Relaxed structures from a DFT study of Li on Al's site in GaAl7N8 (Cm)

They can include metastable forms and reference structures, such as a clean host or a free molecule. Learned potentials proposed many of the starting structures, and made any amorphous part.

A periodic cell (Al27Ga4LiN32, charge -1, atomic moments summing to 0.7 μB), relaxed in r2SCAN with forces of up to 0.29 eV/Å left:
64
Lattice="-5.0094 -6.2314 -5.3961 5.0094 -6.2314 5.3961 -5.0098 -6.2314 5.3975" pbc="T T T"
Al -5.003 -7.792 -2.691
N -4.389 -9.353 -1.832
Al -2.491 -9.344 -1.804
N -4.419 -6.238 -1.792
Al -2.503 -6.215 -1.806
Al -2.477 -3.13 -1.796
N -6.969 -9.228 -0.074
N -1.939 -12.456 -0.001
Ga -5.053 -9.38 0.011
N -1.911 -9.343 -0.007
Al -5.005 -6.238 0.006
N -1.967 -6.247 0.015
Ga -0.017 -6.223 -0.007
N -1.898 -3.099 0.024
Li -7.461 -10.948 0.925
N -4.393 -10.945 0.928
Al -2.494 -10.897 0.91
N 0.461 -10.844 0.919
N -4.409 -7.773 0.919
Al -2.512 -7.803 0.902
N 0.605 -7.802 0.927
Al -2.497 -4.671 0.899
N 0.608 -4.641 0.925
N 0.621 -1.592 0.927
N -6.909 -14.021 2.705
Al -5.01 -14.008 2.695
N -1.89 -14.013 2.692
Al -5.042 -10.911 2.706
N -1.89 -10.901 2.71
Al 0.027 -10.893 2.725
Al -5.006 -7.795 2.703
N -1.9 -7.809 2.678
Al -0.003 -7.785 2.707
N -1.9 -4.673 2.693
Al -0.002 -4.675 2.706
N -6.885 -10.908 2.832
N -4.381 -6.232 3.544
N -4.425 -15.573 3.579
Al -2.52 -15.577 3.573
N -4.372 -12.466 3.563
Al -2.48 -12.463 3.603
N -4.405 -9.345 3.6
Al -2.504 -9.344 3.6
N 0.627 -9.33 3.573
Al -2.473 -6.242 3.609
N 0.608 -6.227 3.594
Al 2.504 -6.23 3.596
N -1.865 -6.341 5.33
Al -5 -15.547 5.383
N -1.901 -12.451 5.41
N -1.955 -9.369 5.405
Al -5.004 -9.344 5.398
Ga -0.006 -9.337 5.403
Ga -4.968 -6.233 5.389
Al -0.03 -6.238 5.398
Al -2.515 -14.01 6.315
Al -2.508 -10.909 6.309
N 0.616 -10.937 6.315
Al -2.486 -7.769 6.289
N 0.631 -7.756 6.323
Al 2.517 -7.782 6.303
N -1.896 -14.012 8.107
N -1.897 -10.908 8.101
Al 0.004 -10.907 8.093

A periodic cell (Al27Ga4LiN32, charge +1, atomic moments summing to 0.7 μB), relaxed in r2SCAN with forces of up to 0.12 eV/Å left:
64
Lattice="-5.0094 -6.2314 -5.3961 5.0094 -6.2314 5.3961 -5.0098 -6.2314 5.3975" pbc="T T T"
Al -5.038 -7.789 -2.652
Al -7.55 -9.467 -1.934
N -4.385 -9.358 -1.843
Al -2.494 -9.361 -1.751
N -4.429 -6.244 -1.783
Al -2.519 -6.21 -1.794
Al -2.493 -3.131 -1.79
N -6.675 -11.648 -0.328
N -6.734 -10.233 -0.343
N -1.963 -12.473 0.024
Ga 0.003 -12.425 0.013
Al -4.87 -12.34 0.016
Ga -4.915 -9.446 0.034
Al -0.003 -9.367 0.013
N -1.91 -9.321 0.022
N -1.986 -6.272 0.004
Al -5.003 -6.246 0.003
Ga -0.048 -6.223 -0.016
N -1.932 -3.071 0.01
Al -0.039 -3.113 -0.009
Al -2.538 -4.668 0.79
N -4.452 -7.793 0.924
Al -2.53 -7.799 0.921
N 0.612 -7.826 0.931
N 0.624 -4.638 0.892
N 0.587 -1.582 0.942
N -4.258 -10.922 1.017
Al -2.382 -10.893 0.975
N 0.424 -10.864 0.955
Li -7.719 -10.915 1.206
N -1.895 -4.675 2.492
N -6.907 -14.02 2.735
Al -5.005 -14.005 2.717
Al -5.019 -10.903 2.741
Al -0.011 -10.9 2.734
Al -5.003 -7.792 2.724
N -1.913 -7.766 2.738
Al -0.016 -7.793 2.736
Al -0.009 -4.67 2.658
N -1.924 -14.059 2.753
N -1.901 -10.9 2.8
N -6.857 -10.907 2.872
Al -2.508 -6.128 3.461
N -4.416 -15.584 3.597
N -4.385 -12.478 3.583
Al -2.513 -12.474 3.616
N -4.416 -9.322 3.622
Al -2.535 -9.333 3.612
N 0.617 -9.332 3.576
N -4.381 -6.219 3.559
N 0.609 -6.217 3.577
Al 2.505 -6.209 3.639
N -1.904 -12.477 5.417
N -1.954 -9.316 5.411
Ga 0.002 -9.318 5.394
Al -2.506 -10.898 6.307
N 0.578 -10.93 6.299
Al 2.48 -7.781 6.321
N 0.557 -7.708 6.315
Al -2.609 -13.773 6.486
Al -2.623 -8.016 6.488
N -1.892 -14.006 8.132
N -1.905 -10.902 8.105
Al -0.01 -10.903 8.088

A periodic cell (Al27Ga4LiN32, charge +3, atomic moments summing to 0.7 μB), relaxed in r2SCAN with forces of up to 0.35 eV/Å left:
64
Lattice="-5.0094 -6.2314 -5.3961 5.0094 -6.2314 5.3961 -5.0098 -6.2314 5.3975" pbc="T T T"
Al -5.025 -7.791 -2.685
N -4.37 -9.357 -1.87
Al -2.438 -9.329 -1.855
N -4.403 -6.25 -1.807
Al -2.488 -6.201 -1.794
Al -2.479 -3.129 -1.762
Al -5.016 -12.41 -0.011
N -1.978 -12.447 0.031
N -7.156 -12.261 0.012
N -1.934 -9.358 0.014
Ga -4.507 -9.306 -0.03
Al -4.978 -6.196 -0.012
N -1.946 -6.247 0.02
N -1.915 -3.07 0.043
Al -0.012 -3.117 0.007
N -7.94 -11.002 0.095
Al -2.453 -7.755 0.939
N 0.624 -7.848 0.911
N -4.387 -7.729 0.925
Al -2.501 -4.661 0.852
N 0.616 -4.647 0.911
N 0.563 -1.594 0.937
N -4.468 -10.899 0.968
Al -2.492 -10.921 0.957
Li -6.534 -10.594 1.152
N -6.913 -13.985 2.696
Al -5.03 -13.968 2.678
N -1.812 -10.903 2.688
Al 0.12 -10.921 2.703
Al -5.007 -7.817 2.7
N -1.881 -7.779 2.718
Al -0.001 -7.803 2.728
N -1.898 -4.692 2.664
Al -0.005 -4.681 2.674
N -1.917 -14.065 2.76
N -6.807 -10.889 2.928
Al -4.974 -10.901 2.857
Al -2.651 -15.657 3.367
N 0.639 -9.346 3.544
N -4.43 -6.245 3.51
Al -2.559 -6.224 3.505
N -4.477 -15.57 3.554
N -4.325 -12.48 3.575
Al -2.453 -12.463 3.608
N -4.363 -9.319 3.622
Al -2.473 -9.332 3.604
N 0.567 -6.219 3.604
Al 2.477 -6.198 3.635
Al -5.015 -15.557 5.342
Ga -5.07 -6.342 5.321
Ga -5.028 -12.443 5.37
N -1.877 -12.413 5.408
N -1.952 -9.255 5.406
Ga -0.005 -9.322 5.386
N -4.208 -17.191 6.095
N 0.616 -10.909 6.302
Al -2.509 -10.818 6.29
Al 2.471 -7.782 6.317
Al -2.585 -7.735 6.346
N 0.564 -7.699 6.294
Al -2.618 -13.67 6.493
N -1.899 -14.007 8.123
N -1.925 -10.911 8.086
Al -0.044 -10.928 8.053

A periodic cell (Al27Ga4LiN32, charge -2), relaxed in r2SCAN with forces of up to 0.10 eV/Å left:
64
Lattice="-5.0094 -6.2314 -5.3961 5.0094 -6.2314 5.3961 -5.0098 -6.2314 5.3975" pbc="T T T"
Al -4.996 -7.769 -2.68
N -4.384 -9.366 -1.853
Al -2.491 -9.341 -1.804
Al -2.549 -6.225 -1.807
N -4.379 -6.344 -1.733
Ga 0.007 -12.435 0.017
N -6.954 -9.339 -0.005
Ga -5.007 -9.343 -0.012
N -1.906 -9.34 -0.007
Al -4.99 -6.24 -0.019
N -1.947 -6.227 0.008
Ga -0.003 -6.238 -0.001
N -1.89 -3.118 0.016
N 0.654 -10.872 0.803
Al -7.538 -10.909 0.912
N -4.407 -10.934 0.898
Al -2.492 -10.901 0.928
N -4.393 -7.772 0.941
Al -2.503 -7.792 0.906
N 0.615 -7.82 0.92
Al -2.508 -4.67 0.902
N 0.618 -4.642 0.92
N 0.616 -1.59 0.923
N -6.901 -14.02 2.695
Al -5.009 -14.012 2.701
N -1.898 -14.03 2.7
N -6.885 -10.909 2.703
Al -4.97 -10.909 2.701
N -2.046 -10.898 2.698
Li -0.001 -10.895 2.705
Al -5.008 -7.792 2.707
N -1.898 -7.789 2.701
Al 0.011 -7.815 2.713
N -1.904 -4.668 2.703
Al -0.002 -4.673 2.695
N -4.385 -6.24 3.543
N -4.422 -15.567 3.579
Al -2.519 -15.571 3.596
N -4.39 -12.478 3.574
Al -2.469 -12.438 3.583
Al -2.502 -9.369 3.581
Al 2.495 -9.353 3.595
N -4.429 -9.333 3.611
N 0.668 -9.247 3.614
Al -2.494 -6.237 3.598
N 0.59 -6.214 3.583
Al 2.493 -6.238 3.591
Al -4.996 -15.601 5.409
N -1.902 -12.466 5.408
Al -5.001 -9.34 5.403
N -1.958 -9.344 5.401
Ga 0.008 -9.347 5.359
N -1.89 -6.239 5.393
Al 0.012 -6.233 5.39
N 3.048 -6.236 5.387
Al -2.501 -14.019 6.302
Al -2.494 -10.908 6.295
N 0.612 -10.937 6.323
Al -2.501 -7.784 6.301
Al 2.505 -7.79 6.303
N 0.615 -7.746 6.332
N -1.89 -14.013 8.092
N -1.896 -10.909 8.097
Al 0.007 -10.908 8.099

A periodic cell (Al27Ga4LiN32, atomic moments summing to 1.4 μB), relaxed in r2SCAN with forces of up to 0.17 eV/Å left:
64
Lattice="-5.0094 -6.2314 -5.3961 5.0094 -6.2314 5.3961 -5.0098 -6.2314 5.3975" pbc="T T T"
Al -5.002 -7.792 -2.686
N -4.382 -9.369 -1.84
Al -2.489 -9.341 -1.807
Al -2.538 -6.236 -1.801
Al -2.448 -3.127 -1.804
N -4.401 -6.334 -1.725
N -6.905 -12.462 0.001
Ga -0.002 -12.455 0.014
N -6.956 -9.346 -0.002
Ga -5.006 -9.338 -0.006
N -1.902 -9.332 -0.008
Al -4.999 -6.247 0.011
N -1.945 -6.227 -0.004
N -1.899 -3.121 0.007
Al 0.009 -3.115 0.013
N 0.633 -10.849 0.807
Al -7.524 -10.903 0.906
N -4.394 -10.933 0.918
Al -2.49 -10.894 0.862
N -4.395 -7.772 0.947
Al -2.509 -7.785 0.897
N 0.618 -7.81 0.903
Al -2.5 -4.677 0.907
N 0.616 -4.643 0.922
N 0.613 -1.59 0.925
N -6.899 -14.014 2.699
Al -5.003 -14.015 2.693
N -1.895 -14.037 2.696
Li 0.08 -10.987 2.672
N -6.911 -10.918 2.7
Al -5.005 -10.91 2.699
N -2.079 -10.897 2.699
Al -5.008 -7.789 2.71
N -1.904 -7.787 2.696
Al -0.019 -7.763 2.658
N -1.898 -4.672 2.702
Al -0.002 -4.675 2.696
N -4.415 -15.565 3.572
Al -2.514 -15.583 3.593
N -4.373 -12.462 3.553
Al -2.464 -12.496 3.616
N -4.431 -9.349 3.606
Al -2.524 -9.313 3.612
N 0.674 -9.199 3.637
N -4.386 -6.236 3.558
Al -2.494 -6.225 3.6
N 0.597 -6.232 3.593
Al 2.503 -6.231 3.589
Al -5.003 -15.565 5.376
Ga -5.009 -12.453 5.386
N -1.9 -12.463 5.416
Ga -0.018 -9.367 5.421
N -1.961 -9.343 5.404
Al 0.008 -6.229 5.394
N 3.054 -6.238 5.389
Al -2.498 -14.022 6.3
Al -2.502 -10.91 6.308
N 0.616 -10.944 6.326
Al -2.504 -7.775 6.308
N 0.619 -7.753 6.31
Al 2.514 -7.795 6.3
N -1.899 -14.017 8.098
N -1.895 -10.907 8.1
Al 0.005 -10.906 8.104

A periodic cell (Al27Ga4LiN32, charge +2), relaxed in r2SCAN with forces of up to 1.22 eV/Å left:
64
Lattice="-5.0094 -6.2314 -5.3961 5.0094 -6.2314 5.3961 -5.0098 -6.2314 5.3975" pbc="T T T"
Al -5.017 -7.808 -2.64
Al -2.28 -3.202 -1.852
N -4.398 -9.393 -1.832
Al -2.508 -9.367 -1.796
Al -2.527 -6.265 -1.786
N -4.369 -6.349 -1.745
Ga -0.135 -0.29 -0.141
N -6.962 -12.452 0.032
N -1.901 -9.354 0.014
N -6.986 -9.336 0.019
Ga -5.005 -9.344 -0.01
Al -0.042 -9.163 0
Al -4.995 -6.258 -0.024
N -1.973 -6.228 0.018
N -1.949 -3.123 -0.012
Al -0.019 -3.142 0.013
N 0.609 -7.648 0.828
N -4.428 -10.954 0.874
Al -2.533 -10.893 0.921
N -4.401 -7.774 0.936
Al -2.521 -7.788 0.905
Al -2.51 -4.687 0.917
N 0.601 -4.616 0.935
N 0.594 -1.598 0.948
Al -7.292 -10.893 1.013
N 0.935 -10.129 1.504
Al -0.055 -7.711 2.544
N 0.932 -9.465 2.643
N -6.902 -14.057 2.704
N -1.91 -14.055 2.708
Al -5.021 -14.021 2.75
Al -4.867 -10.944 2.705
N -2.086 -10.904 2.697
Al -5.014 -7.817 2.672
N -1.906 -7.802 2.713
N -1.916 -4.686 2.713
Al -0.019 -4.688 2.707
Li -0.244 -11.202 2.792
N -6.745 -10.998 2.759
N -4.431 -15.612 3.642
Al -2.522 -15.598 3.607
N -4.363 -12.505 3.56
Al -2.485 -12.472 3.596
Al -2.534 -9.365 3.578
N -4.448 -9.325 3.624
N 0.562 -6.295 3.591
N -4.392 -6.248 3.574
Al -2.487 -6.234 3.612
Al 2.453 -6.248 3.575
Ga -5.055 -12.367 5.333
N -1.884 -12.443 5.395
N -1.975 -9.34 5.394
Al -0.025 -6.246 5.386
N 3.03 -6.24 5.399
Ga -0.136 -9.379 5.72
Al -2.508 -13.966 6.27
N 0.603 -10.958 6.349
Al -2.53 -10.937 6.304
Al -2.527 -7.772 6.336
N 0.596 -7.771 6.317
Al 2.485 -7.82 6.333
N -1.916 -14.025 8.088
N -1.918 -10.934 8.103
Al -0.032 -10.927 8.148

A periodic cell (Al27Ga4LiN32, charge +2, atomic moments summing to 1.3 μB), relaxed in r2SCAN with forces of up to 0.61 eV/Å left:
64
Lattice="-5.0094 -6.2314 -5.3961 5.0094 -6.2314 5.3961 -5.0098 -6.2314 5.3975" pbc="T T T"
Al -5.016 -7.806 -2.641
Al -2.267 -3.16 -1.859
Al -7.514 -9.361 -1.792
N -4.385 -9.394 -1.84
Al -2.5 -9.362 -1.804
Al -2.534 -6.26 -1.793
N -4.366 -6.371 -1.727
Ga -0.129 -0.271 -0.122
N -6.96 -12.444 0.026
N -1.884 -9.353 0.01
N -6.96 -9.329 0.008
Ga -4.993 -9.333 -0.021
Al -0.03 -9.169 -0.02
Al -4.999 -6.262 -0.019
N -1.964 -6.23 0.012
N -1.95 -3.117 -0.019
Al -0.013 -3.141 0.02
N 0.621 -7.678 0.841
N -4.431 -10.953 0.868
Al -2.528 -10.893 0.926
N -4.388 -7.772 0.941
Al -2.516 -7.789 0.903
Al -2.506 -4.686 0.908
N 0.604 -4.623 0.933
N 0.597 -1.597 0.948
Al -7.281 -10.87 0.975
N 0.819 -10.214 1.549
Al -0.044 -7.698 2.552
N -1.913 -14.053 2.701
N -6.897 -14.048 2.699
Al -5.019 -14.02 2.736
N -6.776 -10.969 2.739
Al -4.869 -10.936 2.701
N -2.126 -10.912 2.704
N 0.819 -9.562 2.678
Al -5.002 -7.801 2.674
N -1.891 -7.803 2.711
N -1.91 -4.684 2.706
Al -0.013 -4.684 2.705
Li -0.275 -11.2 2.865
N -4.418 -15.608 3.635
N -4.382 -12.505 3.562
Al -2.499 -12.477 3.598
Al -2.537 -9.367 3.578
N -4.458 -9.319 3.629
N 0.575 -6.294 3.59
N -4.383 -6.239 3.586
Al -2.481 -6.231 3.608
Al 2.469 -6.239 3.57
Ga -5.046 -12.378 5.344
N -1.891 -12.449 5.397
N -1.976 -9.337 5.394
Al -0.022 -6.248 5.383
N 3.032 -6.235 5.395
Ga -0.135 -9.383 5.707
Al -2.493 -13.978 6.277
N 0.609 -10.957 6.348
Al -2.525 -10.935 6.299
Al -2.525 -7.766 6.332
N 0.599 -7.774 6.309
Al 2.488 -7.813 6.327
N -1.894 -14.01 8.089
N -1.908 -10.926 8.098
Al -0.023 -10.927 8.146

A periodic cell (Al27Ga4LiN32, charge +4), relaxed in r2SCAN with forces of up to 0.74 eV/Å left:
64
Lattice="-5.0094 -6.2314 -5.3961 5.0094 -6.2314 5.3961 -5.0098 -6.2314 5.3975" pbc="T T T"
Al -5.013 -7.803 -2.776
N -4.399 -6.01 -2.099
Al -2.355 -6.2 -1.86
Al -7.511 -9.341 -1.798
N -4.37 -9.276 -1.836
Al -2.473 -9.341 -1.794
Al -1.786 -3.096 -1.819
Al -5.005 -12.443 -0.006
N -1.925 -12.445 0.003
N -1.873 -9.354 0.013
N -6.993 -9.346 0.01
Ga -5.029 -9.332 -0.023
Al -4.983 -6.213 0.023
N -1.992 -6.218 -0.027
Ga -0.027 -6.211 -0.009
N -1.888 -3.102 0.016
Ga -0.009 -0.091 -0.008
Al 0.001 -9.346 0.079
Al 0.028 -3.135 0.066
N -4.409 -10.917 0.849
Al -7.345 -10.919 0.933
Al -2.52 -10.89 0.897
Al -2.506 -7.798 0.855
N 0.627 -7.818 0.943
N -4.384 -7.729 0.869
Al -2.481 -4.653 0.902
N 0.631 -4.66 0.929
N 0.655 -1.618 0.897
N 0.632 -11.004 1.208
N 0.364 -11.085 2.535
Al -0.132 -7.492 2.55
Al -4.98 -7.675 2.643
N -6.896 -14.028 2.68
N -1.877 -14.014 2.699
Al -4.832 -10.951 2.654
N -6.77 -10.914 2.683
N -2.236 -10.87 2.723
N -1.939 -7.761 2.688
N -1.879 -4.649 2.691
Al 0.017 -4.607 2.714
Al -5.008 -14.034 2.785
Al -2.664 -9.271 3.545
N -4.414 -12.503 3.6
Al -2.548 -12.495 3.573
N -4.584 -9.283 3.597
N -4.365 -6.192 3.59
Al -2.488 -6.172 3.608
N 0.605 -6.213 3.605
Al 2.513 -6.212 3.594
N -4.409 -15.601 3.666
Li -0.808 -10.704 3.924
N -1.851 -12.439 5.345
N -1.913 -9.361 5.315
N -1.893 -6.237 5.392
Ga -0.079 -9.273 5.789
Al -2.484 -14.003 6.29
Al -2.502 -10.934 6.301
N 0.62 -10.911 6.309
Al -2.489 -7.773 6.288
Al 2.542 -7.77 6.303
N 0.644 -7.704 6.369
N -1.873 -13.965 8.069
N -1.895 -10.894 8.083
Al -0.01 -10.895 8.158

A periodic cell (Al27Ga4LiN32, charge -1, atomic moments summing to 0.7 μB), relaxed in r2SCAN with forces of up to 0.38 eV/Å left:
64
Lattice="-5.0094 -6.2314 -5.3961 5.0094 -6.2314 5.3961 -5.0098 -6.2314 5.3975" pbc="T T T"
Al -4.994 -7.787 -2.684
N -4.381 -9.368 -1.843
Al -2.488 -9.341 -1.808
Al -2.553 -6.227 -1.804
N -4.398 -6.349 -1.731
N -6.958 -9.346 -0.003
Ga -5.007 -9.343 -0.008
N -1.903 -9.337 -0.008
Al -4.992 -6.24 -0.006
N -1.949 -6.23 0.001
Ga -0.003 -6.231 -0.001
N -1.894 -3.118 0.008
N 0.632 -10.874 0.787
Al -7.543 -10.909 0.909
N -4.395 -10.931 0.919
Al -2.488 -10.901 0.871
N -4.396 -7.774 0.939
Al -2.506 -7.791 0.903
N 0.615 -7.813 0.916
Al -2.506 -4.671 0.901
N 0.616 -4.645 0.92
N 0.617 -1.591 0.919
N -6.902 -14.011 2.701
Al -5.006 -14.01 2.7
N -1.894 -14.037 2.697
N -6.912 -10.91 2.701
Al -5.009 -10.906 2.703
N -2.081 -10.9 2.698
Li 0.088 -10.916 2.702
Al -5.007 -7.793 2.704
N -1.896 -7.782 2.696
Al 0.01 -7.792 2.707
N -1.9 -4.669 2.698
Al 0.001 -4.671 2.699
N -4.382 -6.243 3.542
N -4.418 -15.564 3.577
Al -2.517 -15.581 3.591
N -4.378 -12.458 3.567
Al -2.465 -12.491 3.611
Al 2.492 -9.353 3.596
N -4.416 -9.347 3.604
Al -2.501 -9.318 3.607
N 0.647 -9.231 3.625
Al -2.491 -6.228 3.596
N 0.594 -6.209 3.59
Al 2.496 -6.237 3.586
Ga -5.003 -18.684 5.4
Al -4.997 -15.585 5.396
N -1.9 -12.465 5.413
Al -5.001 -9.345 5.404
N -1.955 -9.345 5.407
Ga 0.006 -9.348 5.381
N -1.893 -6.233 5.398
Al 0.014 -6.233 5.394
N 3.054 -6.24 5.385
Al -2.5 -14.022 6.305
Al -2.497 -10.909 6.303
N 0.614 -10.936 6.322
Al -2.499 -7.781 6.306
Al 2.508 -7.794 6.299
N 0.617 -7.745 6.332
N -1.893 -14.021 8.096
N -1.894 -10.909 8.099
Al 0.009 -10.907 8.098

A periodic cell (Al27Ga4LiN32, charge +1, atomic moments summing to 0.7 μB), relaxed in r2SCAN with forces of up to 0.24 eV/Å left:
64
Lattice="-5.0094 -6.2314 -5.3961 5.0094 -6.2314 5.3961 -5.0098 -6.2314 5.3975" pbc="T T T"
Al -5.014 -7.814 -2.645
Al -2.369 -3.188 -1.891
Al -7.522 -9.363 -1.784
N -4.388 -9.4 -1.839
Al -2.502 -9.364 -1.794
Al -2.53 -6.259 -1.794
N -4.368 -6.377 -1.73
Ga -0.11 -0.23 -0.093
N -6.969 -12.434 0.034
N -6.956 -9.331 0.009
Ga -5.002 -9.343 -0.01
N -1.896 -9.348 0.012
Al -0.017 -9.198 0.044
Al -4.994 -6.27 -0.017
N -1.965 -6.223 0.01
N -1.962 -3.121 -0.035
Al -0.03 -3.132 -0.005
N 0.614 -7.65 0.83
N -4.413 -10.952 0.873
Al -2.521 -10.889 0.928
N -4.389 -7.774 0.95
Al -2.509 -7.784 0.907
Al -2.507 -4.683 0.908
N 0.601 -4.608 0.924
N 0.599 -1.601 0.944
Al -7.382 -10.86 1.014
N 0.85 -10.214 1.479
Al -0.028 -7.765 2.555
N -6.898 -14.055 2.701
N -1.911 -14.058 2.696
Al -5.016 -14.03 2.747
N -6.761 -10.984 2.747
Al -4.885 -10.936 2.696
N -2.089 -10.911 2.703
N 0.852 -9.498 2.714
Al -5.011 -7.81 2.689
N -1.899 -7.797 2.713
N -1.91 -4.682 2.706
Al -0.011 -4.697 2.7
Li -0.215 -11.151 2.849
N -4.367 -12.502 3.549
Al -2.483 -12.474 3.593
Al -2.527 -9.367 3.572
N -4.436 -9.326 3.621
N 0.564 -6.303 3.592
Al 2.463 -6.252 3.573
N -4.387 -6.234 3.59
Al -2.482 -6.232 3.609
N -4.426 -15.613 3.651
Ga -5.045 -12.376 5.333
N -1.885 -12.449 5.398
N -1.968 -9.339 5.392
Al -0.032 -6.236 5.39
N 3.036 -6.232 5.398
Ga -0.112 -9.385 5.656
Al -2.509 -13.982 6.28
N 0.606 -10.961 6.346
Al -2.526 -10.934 6.299
Al -2.518 -7.768 6.331
N 0.596 -7.774 6.308
Al 2.489 -7.816 6.317
N -1.893 -14.013 8.089
N -1.913 -10.93 8.101
Al -0.025 -10.919 8.146

A periodic cell (Al27Ga4LiN32, charge +3, atomic moments summing to 0.7 μB), relaxed in r2SCAN with forces of up to 0.42 eV/Å left:
64
Lattice="-5.0094 -6.2314 -5.3961 5.0094 -6.2314 5.3961 -5.0098 -6.2314 5.3975" pbc="T T T"
Al -5.01 -7.757 -2.754
N -4.348 -6.035 -2.041
Al -2.374 -6.192 -1.857
Al -7.509 -9.34 -1.797
N -4.371 -9.269 -1.844
Al -2.475 -9.34 -1.792
Al -1.76 -3.117 -1.828
Al -5.012 -12.446 -0.008
N -1.935 -12.449 0.004
N -1.868 -9.358 0.016
N -6.979 -9.338 0.004
Ga -5.029 -9.328 -0.027
Al -4.964 -6.206 -0.027
N -1.983 -6.222 -0.016
Ga -0.032 -6.221 -0.002
N -1.895 -3.106 0.016
Ga -0.004 -0.038 0.029
Al 0.02 -9.379 0.093
Al 0.019 -3.116 0.079
N -4.417 -10.918 0.822
Al -7.363 -10.911 0.942
Al -2.53 -10.892 0.9
Al -2.505 -7.801 0.857
N 0.629 -7.828 0.949
N -4.383 -7.72 0.868
Al -2.482 -4.658 0.901
N 0.629 -4.655 0.926
N 0.647 -1.601 0.909
N 0.7 -10.985 1.159
N 0.462 -11.021 2.562
Al -4.988 -7.662 2.644
Al -0.13 -7.512 2.555
N -6.897 -14.034 2.683
N -1.886 -14.014 2.696
Al -4.749 -10.954 2.659
N -6.717 -10.93 2.678
N -2.385 -10.866 2.737
N -1.942 -7.766 2.694
N -1.878 -4.65 2.691
Al 0.018 -4.605 2.713
Al -5.019 -14.049 2.783
N -4.429 -12.538 3.615
Al -2.57 -12.504 3.581
N -4.605 -9.258 3.612
Al -2.695 -9.263 3.56
N -4.37 -6.19 3.597
Al -2.492 -6.171 3.614
N 0.602 -6.219 3.599
Al 2.511 -6.22 3.599
N -4.407 -15.611 3.666
Li -0.837 -10.727 3.795
N -1.851 -12.441 5.345
N -1.928 -9.359 5.32
N -1.89 -6.238 5.39
Ga -0.085 -9.289 5.759
Al -2.481 -14.005 6.288
Al -2.502 -10.938 6.297
N 0.619 -10.915 6.313
Al -2.495 -7.763 6.298
Al 2.536 -7.772 6.302
N 0.636 -7.717 6.358
N -1.879 -13.971 8.07
N -1.898 -10.9 8.084
Al -0.011 -10.899 8.155

A periodic cell (Al27Ga4LiN32, charge +2), relaxed in r2SCAN with forces of up to 0.28 eV/Å left:
64
Lattice="-5.0094 -6.2314 -5.3961 5.0094 -6.2314 5.3961 -5.0098 -6.2314 5.3975" pbc="T T T"
Al -5.031 -7.772 -2.697
N -4.412 -9.348 -1.85
Al -2.509 -9.341 -1.858
Li -2.78 -6.534 -1.883
N -4.642 -6.212 -1.791
N -1.602 -4.759 -1.716
N -1.644 -5.392 -0.606
N -1.99 -12.411 -0.014
N -6.992 -9.326 -0.014
Ga -5.047 -9.345 -0.039
N -1.937 -9.347 -0.028
Al -0.04 -9.319 -0.024
Al -0.014 -3.043 0.034
N -1.918 -2.911 0.096
Al -7.676 -10.915 0.525
N -4.465 -10.915 0.939
Al -2.542 -10.906 0.893
N 0.58 -10.849 0.926
N 0.552 -7.8 0.906
N -4.42 -7.74 0.919
N 0.577 -4.611 0.906
Al -2.563 -4.443 0.912
N 0.617 -1.547 0.929
Al -2.645 -8.093 1.061
N -6.863 -14.118 2.638
Al -5.031 -14.031 2.689
N -1.903 -14.027 2.699
Al -0.035 -10.895 2.717
N -1.949 -10.85 2.674
Al -5.063 -7.774 2.717
N -1.92 -7.795 2.696
Al -0.014 -7.776 2.694
N -1.927 -4.673 2.656
Al -0.021 -4.668 2.689
Al -4.808 -10.963 2.763
Al -2.537 -15.542 3.543
N -4.243 -12.528 3.519
Al -2.53 -6.234 3.535
N -4.422 -15.596 3.604
Al -2.36 -12.467 3.606
Al -2.532 -9.352 3.635
N -4.447 -9.326 3.607
N 0.607 -9.335 3.554
N -4.416 -6.229 3.557
N 0.56 -6.225 3.585
Al 2.462 -6.213 3.584
Al 2.447 -9.214 3.763
Ga -4.826 -12.446 5.311
Al -0.043 -12.43 5.391
N -1.978 -9.344 5.388
Ga -0.045 -9.317 5.403
N -1.93 -6.235 5.355
Al -0.026 -6.218 5.386
Ga 4.956 -6.242 5.394
N -1.946 -12.457 5.456
Al -2.544 -14.012 6.314
Al -2.519 -10.886 6.314
N 0.606 -10.92 6.31
Al -2.506 -7.785 6.328
N 0.58 -7.724 6.3
Al 2.453 -7.671 6.359
N -1.939 -14.046 8.102
N -1.922 -10.928 8.092
Al -0.029 -10.9 8.096
